Calculated properties

| Compound | Symmetry | Case | Method | Remark | Conduction-band effective mass [m₀] |
|---|---|---|---|---|---|
| C2Cl4N3P | Cmcm, orthorhombic | uniaxial [001] strain of -2% | rVV10 | doubtful | 3.15 |